Calculated properties

rev-vdW-DF2//r²SCAN+rVV10 run on bare Mo(110), tricarbonyl(trimethylenemethane)ruthenium adsorbed on a full inhibitor layer of aniline (bound by aniline → C6H6N* + ½ H2; 2.6 per nm²), less one molecule per cell,, 1.54 nm² cell (remark: not checked against measurements; the adsorbed molecule has taken so much charge that it has all but reacted) finished: molecular adsorption energy (negative if bound) = -4.75 eV
r²SCAN+rVV10 run on a-Si3N4 slab terminated by NH2 (4.3 nm⁻²) and NH (4.3 nm⁻²), tetrakis(dimethylamido)zirconium adsorbed, 1.16 nm² cell (remark: not checked against measurements; one patch of a glass that a learned potential made; the slab has a lower form) finished: molecular adsorption energy (negative if bound) = -1.21 eV
optB88-vdW//r²SCAN+rVV10 run on clean (111) facet of Cu, dichlorobis(cyclopentadienyl)hafnium adsorbed on a full inhibitor layer of aniline (bound by aniline → C6H6N* + ½ H2; 5.4 per nm²), 1.48 nm² cell (remark: not checked against measurements) finished: molecular adsorption energy (negative if bound) = -0.61 eV
rev-vdW-DF2//r²SCAN+rVV10 run on bare W(110), MoCl5 adsorbed on a full inhibitor layer of iodoethane (bound by EtI → C2H4* + I* + ½ H2; 2.7 per nm²), 1.48 nm² cell (remark: not checked against measurements; it binds more strongly between the inhibitors; the adsorbed precursor is ionized, so this holds only at about one per cell) finished: molecular adsorption energy (negative if bound) = -1.37 eV